compound, space group, case, theory, result
Cu2Au2Sn, P4/mbm, -, DFT (r2SCAN), plasma frequency 5.83 eV; rms Fermi velocity 9.47 ×10⁵ m/s; resistivity times mean free path 14.4 ×10⁻¹⁶ Ω m²; lowest plasma frequency 5.32 eV; highest plasma frequency 6.07 eV; resistivity times mean free path along best axis 13.3 ×10⁻¹⁶ Ω m²
rhombohedral Sn2TlKBr6, R3, 119Sn Mössbauer parameters, r²SCAN+rVV10, mean isomer shift against CaSnO3 or SnO2 3.85 mm/s
Ca2PoF2, I4/mmm, -, DFT (r2SCAN), volume 20 Å³ per atom
monoclinic RhBa4I4, C2/m, -, r²SCAN+rVV10, nearest neighbours (Ba–Rh) 2.93 Å; nearest neighbours (Ba–I) 3.48 Å
Ag2Cr2O7, P-1, -, DFT (r2SCAN), electron mass (at 18° from [11−1]) 3.7 m_e; electron mass (at 16° from [101]) 4.0 m_e; electron mass (at 15° from [1−1−1]) 7.1 m_e
LiNpClF4, C2/m, -, r²SCAN+U, formation energy -3.4 eV per atom
orthorhombic ZnIr3Ti4, Fmmm, -, DFT (r2SCAN), mean Bader charge (Ti) 1.44 e; mean Bader charge (Ir) -1.80 e; mean Bader charge (Zn) -0.37 e
trigonal V2SnTl3F9, P-3m1, -, r²SCAN+U, nearest neighbours (V–F) 2.06 Å; nearest neighbours (Sn–F) 2.35 Å; nearest neighbours (Tl–F) 2.93 Å
tetragonal Ir2RhTi3, P4/mmm, 193Ir Mössbauer parameters, DFT (r2SCAN), isomer shift against Ir metal (Ir) 1.35 mm/s
rhombohedral HfSrAs2, R3m, -, r²SCAN+rVV10, plasma frequency 1.66 eV; rms Fermi velocity 4.52 ×10⁵ m/s; resistivity times mean free path 87.2 ×10⁻¹⁶ Ω m²; lowest plasma frequency 1.00 eV; highest plasma frequency 1.90 eV; resistivity times mean free path along best axis 69.1 ×10⁻¹⁶ Ω m²
tetragonal Rh4ZrY3, P4/mmm, -, DFT (r2SCAN), bulk modulus 128 GPa
Y2Mg3Au2, C2/m, -, DFT (r2SCAN), shear modulus 31.1 GPa; Young's modulus 80.8 GPa; Poisson ratio 0.30; density 6.74 g/cm³; hydrostatic bulk modulus 67.3 GPa; universal anisotropy index 0.74